Simulation summary

| Crystal | Space group | Case | observed | Method | Remark | Result |
|---|---|---|---|---|---|---|
| BeCd3S4 (beryllium cadmium sulfide) | #121 | (100) surface, 11.2 Å slab | - | HSEsol | - | calculated smallest direct gap 1.667 eV |
| intermetallic CsMgBi | #129 | (100) surface, 10.0 Å slab | - | HSE12s | - | calculated smallest direct gap 1.087 eV |
| tetragonal BaO2 | I4/mmm | (100) surface, 20.8 Å film | - | HSE12 | - | calculated smallest direct gap 3.526 eV |
| RbInP (rubidium indium phosphide) | #12 | - | - | hybrid DFT (HSE06) | - | calculated smallest direct gap 1.590 eV; hole mass (harmonic mean over directions) 0.495 m_e |
| NaYSSe | R3m | (11-20) surface, 8.0 Å film | - | hybrid DFT (HSE06) | - | calculated smallest direct gap 3.188 eV |
| ordered BaSe0.5Te0.5 | #59 | - | - | evGW0@r2SCAN | - | calculated smallest direct gap 2.946 eV |
| intermetallic ZrRuIrAl | #216 | - | - | HSEsol | - | calculated smallest direct gap 0.732 eV; hole mass (harmonic mean over directions) 0.153 m_e |
| BaCaAsF | #129 | (100) surface, 9.4 Å slab | - | hybrid DFT (HSE06) | - | calculated smallest direct gap 1.662 eV |
| Mg2AgGaSe4 | I-42m | (100) surface, 6.0 Å film | - | hybrid DFT (HSE06) | - | calculated smallest direct gap 2.301 eV |
| Al3As2Sb | #31 | (100) surface, 12.4 Å slab | - | DFT (r2SCAN) | - | calculated smallest direct gap 1.356 eV |
| GaAlNAs | #17 | (110) surface, 7.1 Å slab | - | hybrid DFT (HSE06) | - | calculated smallest direct gap 1.730 eV |
| stannite-type Cu2CdSiTe4 | - | (100) surface, 12.2 Å slab | - | DFT (PBEsol) | - | calculated smallest direct gap 0.703 eV |
| Pb4S2SeTe | #166 | (10-10) surface, 3.7 Å slab | - | HSE12 | - | calculated smallest direct gap 1.258 eV |
| LiCl | - | (110) film, about 12 Å thick | - | hybrid DFT (HSE06) | - | calculated smallest direct gap 5.226 eV |
| Y2CF2 | #164 | (11-20) surface, 9.1 Å slab | - | HSE03+SOC | - | calculated smallest direct gap 1.451 eV |
| α-PbO2-type MgF2 | - | (010) surface, 8.3 Å slab | bulk MgF2 (P42/mnm): optical gap 11.8 eV (single crystal) | GW (G0W0 from PBEsol) | doubtful | calculated smallest direct gap 11.29 eV |